| formula | symmetry | system | method | remark | result | observed |
|---|---|---|---|---|---|---|
| NbCoSn | F4̄3m | - | r²SCAN | - | bulk modulus 169 GPa | - |
| V3Mo7Se18 | R-3m | - | r²SCAN | the magnetic order is undecided | largest atomic moment 2.40 μB; magnetisation 0.06 T; lead of parallel spins over the best other order 0.0 meV per magnetic atom | - |
| Y2S3 | Immm | - | r²SCAN | - | density 3.46 g/cm³; cohesive energy 5.82 eV/atom | Y2S3 (P21/m): cohesive energy 5.91 eV per atom (heats of formation); Y2S3 (δ, P21/m): density 3.87 g/cm³ |
| Pt3SeS2 | C2/c | temperature: 300 | r²SCAN | - | lattice thermal conductivity along c at 300 K by the Boltzmann equation in r2SCAN 40.28 W/(m K) | - |
| Hf2V2O9 | C2/m | temperature: 300 | Boltzmann equation in r²SCAN+U | - | mean lattice thermal conductivity in r2SCAN+U at 300 K 4.60 W/(m K); lattice thermal conductivity in its worst direction at 300 K by the Boltzmann equation in r2SCAN+U 4.51 W/(m K); ratio of the best direction's lattice thermal conductivity to the worst's at 300 K by the Boltzmann equation in r2SCAN+U 1.05; mean width of the phonons, as a share of their frequency, in r2SCAN+U at 300 K 2.8 %; share of the lattice thermal conductivity that is tunnelling between modes at 300 K by the Boltzmann equation in r2SCAN+U 8.50 % | - |
| VCoSi | Pnma | - | r²SCAN | - | bulk modulus 194 GPa | - |
| ZnBe3Se4 | P-43m | (100) surface | r²SCAN+rVV10 | - | surface energy 0.93 J/m² | - |
| ordered Sn₀.₅Si₀.₅Te | Cm | - | r²SCAN | - | bulk modulus 31 GPa | - |